Simulation summary

We ran r²SCAN+rVV10 on Ti₂N(210) grown on YMg(110) and found that its ideal work of separation (W_sep) is 2.49 J/m², its minimum distance across the interface d_min is 2.23 Å and its contact potential difference Φ(Ti₂N) − Φ(YMg) is 0.26 eV.
When CuAlTe₂(110)/ZnTe(110) is calculated with r²SCAN+rVV10 with dielectric-dependent hybrid r²SCAN band edges, the hole barrier from CuAlTe₂ into ZnTe is 0.32 eV.
We ran r²SCAN+rVV10 on AlAs(110) grown on CrBr₃(0001) and found that its ideal work of separation (W_sep) is 0.18 J/m², its minimum distance across the interface d_min is 3.58 Å and its potential step due to the interface dipole is -0.03 eV.
When V3Pd on InGaAs2(001) is calculated with r²SCAN with HSE06 band edges (remark: this method failed its lab check), the n-type Schottky barrier height is 0.02 eV and the p-type Schottky barrier height is 0.50 eV.
When Pm-3m RuAl(110) on Pm-3m Sr3SnO(110) is calculated with r²SCAN+rVV10, the ideal work of separation (W_sep) is 1.32 J/m², the minimum distance across the interface d_min is 2.63 Å and the contact potential difference Φ(RuAl) − Φ(Sr₃SnO) is 2.97 eV.
We ran r²SCAN+rVV10 with HSE06 band edges on Mg₂NF(001)/RuP₂(101) and found that its hole barrier from Mg₂NF into RuP₂ is -2.06 eV and its electron barrier from RuP₂ into Mg₂NF is 0.56 eV.
We ran HSE06+SOC on the junction between AlAsSb (Sb content 6.25%) and GaAs, (001) orientation, at the in-plane lattice constant of GaAs and found that its electron barrier from AlAs₀.₉₃₇₅Sb₀.₀₆₂₅ into GaAs is -0.055 eV, its hole barrier from AlAs₀.₉₃₇₅Sb₀.₀₆₂₅ into GaAs is -0.419 eV, its computed energy gap of AlAs₀.₉₃₇₅Sb₀.₀₆₂₅ is 1.778 eV and its computed energy gap of GaAs is 1.304 eV.
When I4/mmm Tb2O2Te(101) on Pn-3m SiC2N4(110) is calculated with r²SCAN+rVV10, the ideal work of separation (W_sep) is 0.54 J/m², the minimum distance across the interface d_min is 2.38 Å and the potential step due to the interface dipole is -2.50 eV.
When hexagonal C(0001) grown on Bi₂O₂Se(112) is calculated with r²SCAN+rVV10 (remark: this method failed a lab check: work of separation), the ideal work of separation (W_sep) is 0.35 J/m².
When P4/mmm TiAlN2(001) [rock salt (100)] on Fm-3m GdSb(100) is calculated with r²SCAN+rVV10, the ideal work of separation (W_sep) is 1.30 J/m², the minimum distance across the interface d_min is 2.79 Å and the contact potential difference Φ(TiAlN₂) − Φ(GdSb) is -2.43 eV.
We ran r²SCAN+rVV10 on P63mc BeO(10-10) on Pm-3m RuAl(100) (remark: this method missed its lab check) and found that its bulk static εzz of the film material (z along the film normal) is 6.71 and its bulk ε∞,zz of the film material (z along the film normal) is 2.95.
When amorphous Sc0.7Zn0.3O1.35 on monolayer WS2 is calculated with dielectric-dependent PBE0 (remark: a learned potential made the glass; this method failed its lab check), the computed band gap of the dielectric is 5.223 eV.
We ran r²SCAN with HSE06 band edges on Al₃In in contact with a-HfSiO₄ (remark: a learned potential made the glass; doubtful) and found that its p-type Schottky barrier height is 4.861 eV.
When SiO₂(001) (P4₁2₁2) grown on Cu(100) is calculated with r²SCAN+rVV10 (remark: this method missed its lab check), the out-of-plane high-frequency dielectric constant of the film is 2.25.
When Ta₃Au deposited on Si(111) is calculated with r²SCAN with HSE06 band edges (remark: this method failed its lab check), the n-type Schottky barrier height is 0.39 eV and the p-type Schottky barrier height is 0.73 eV.
When YB₂(101̄1) grown on trigonal La₂O₃(0001) is calculated with r²SCAN+rVV10 (remark: this method failed a lab check: work of separation), the ideal work of separation (W_sep) is 1.35 J/m².